First-principles data

compound; case; method; remark; result
(101) face of alpha-cristobalite SiO₂ carrying 4.9 hydroxyls per square nanometre as single silanols; "O atom (in Cl2OV; bonded to V; accepting an H bond from O) of the adsorbed product of the step O-H* + VOCl3 → O-VOCl2* + HCl, adsorbate coverage of 0.61 per nm²"; r2SCAN+rVV10; the product may have lower forms; "bond length d(O-V) 1.57 Å; H···A distance as acceptor A in O–H···A 1.98 Å; vertical position with respect to the top non-H surface atom prior to adsorption 1.4 Å"
gaseous triisopropoxooxovanadium (VO(OiPr)3); O atom (bonded to V), isolated molecule; r2SCAN+rVV10; -; bond length d(O-V) 1.59 Å